First-principles data

CaRu2S6 (P-31m) was studied in TASK (remark: doubtful), where its conduction-band effective mass equals 2.49 m₀.